Calculations on a complex of a nitrogen dopant on an oxygen site and a nitrogen dopant on an oxygen site in hexagonal lanthanum sesquioxide (charge +2, spin 1, on the O site with 6 La at a mean 2.73 Å and the O site with 4 La at a mean 2.39 Å, about Cs symmetry, nucleus: La with 6 O at 2.31 to 2.86 Å and 1 N at 2.70 Å, 2.7 Å from the atom with the most spin, mean of 2 alike) with HSE06 (remark: the isotropic part lacks core polarization) yield a smallest-magnitude principal value of the HFC tensor A(¹³⁹La) of 25.7 MHz, a principal ¹³⁹La hyperfine coupling of second-largest magnitude of 28.2 MHz and a largest-magnitude principal value of the ¹³⁹La hyperfine tensor of 48.2 MHz.